1. gaseous Y(NCO)3, name: tris(isocyanato)yttrium: ωB97X-D3(BJ) Hirshfeld charge of the yttrium atom 1.16 e, Hirshfeld charge on each isocyanato ligand -0.39 e
2. gaseous YCl2(NHtBu)⁻, doublet, anion of: (tert-butylamido)dichloroyttrium: ωB97X-D3(BJ) Hirshfeld charge of the yttrium atom 0.17 e, Hirshfeld charge on each Cl atom -0.40 e, HPA charge on the NHtBu ligand -0.37 e, unpaired spin population on yttrium from Hirshfeld analysis 0.93, spin population (Hirshfeld) of each chlorine atom 0.02, Hirshfeld spin population of the NHtBu ligand 0.04